{"formula": "Mn4GaAl5", "sg": "C2/m", "case": "(100) surface, 17.7 Å film", "xc": "HSE06", "work function [eV]": 4.43}
{"formula": "tetragonal La₃PtTe₂", "sg": "I4/mmm, No. 139", "case": "(100) surface, 8.9 Å film", "xc": "rev-vdW-DF2", "remark": "doubtful: it includes the strain energy of another functional's geometry", "surface energy [J/m2]": 0.88}
{"formula": "trigonal Sc₃Ag₄Ge₂", "sg": "P31m, No. 157", "case": "neutral V_{Ag} center (12-fold site), 27-atom cell", "xc": "r²SCAN", "density of states within about 0.4 eV of the Fermi level [states/eV per atom]": 0.496}
{"formula": "trigonal CaCuAs", "sg": "P31m, No. 157", "case": "Ni_{Cu} center, 1 in 9", "xc": "PBEsol", "remark": "doubtful", "net spin moment of the cell [μB]": 0.206, "largest spin moment on one atom [μB]": 0.101}
{"formula": "hexagonal Sc₃InN₂", "sg": "P6₃/mmc, No. 194", "xc": "r²SCAN", "lattice constant a [Å]": 3.238, "lattice constant c [Å]": 20.00}
{"formula": "trigonal MgZn₃S₂Te₂", "sg": "P3m1, No. 156", "case": "Al_{Mg} center (next to 3 S and 1 Te), 1 in 6", "xc": "HSE06", "remark": "doubtful", "calculated widest gap near the Fermi level [eV]": 1.058, "net spin moment of the cell [μB]": 0.002, "largest spin moment on one atom [μB]": 0.002}
{"formula": "tetragonal Zr₃Mo₂", "sg": "I4/mmm, No. 139", "xc": "r²SCAN", "density [g/cm³]": 7.858, "mean distance to the nearest neighbour [Å]": 2.839, "mean distance from Mo to its 8 nearest neighbours [Å]": 2.882}
{"formula": "monoclinic InAl₄AsSbP₃", "sg": "Cm, No. 8", "xc": "r2SCANh", "calculated band gap [eV]": 1.66}